Simulation summary

1. C12S2Cl10 (space group C2/c, #15): r2SCAN+rVV10 shifted to the HSE06 gap refractive index at 589 nm for light polarized nearly perpendicular to the ab plane 1.74, n (E ∥ b, λ = 589 nm) 2.14, RI at 589 nm (vibration direction 9° from a) 2.16
2. RhLi2Rb3F9 (space group P-3m1, #164): r2SCAN meta-GGA magnetic moment per atom 0.07 μ_B/atom
3. ScHoK2Te4 (space group P2/m, #10): r2SCAN+rVV10 atomic volume 33.3 Å³ per atom
4. ordered Ta0.5Nb0.5Ga (space group Pmc21, #26): r2SCAN meta-GGA reflectance at 450 nm 48 %, reflectance at 550 nm 49 %, reflectance at 633 nm 51 %, reflectance at 650 nm 52 %